DFT results

HSE06 run on Zn7MgSe8 (space group F-43m, cubic), Re substitutional on Zn, atomically ordered alloy, substitution at the 4b Wyckoff site, 4 neighbouring Se atoms, average site–Se distance 2.47 Å finished: nearest-neighbour distance d_NN of Re (neighbour: Se), charge +3 = 2.35 Å, magnitude of the Re displacement from its lattice site for defect charge +3 = 0.03 Å, nearest-neighbour distance d_NN of Re (neighbour: Se), charge +2 = 2.39 Å, magnitude of the Re displacement from its lattice site for defect charge +2 = 0.02 Å, nearest-neighbour distance d_NN of Re (neighbour: Se), charge +1 = 2.42 Å, magnitude of the Re displacement from its lattice site for defect charge +1 = 0.02 Å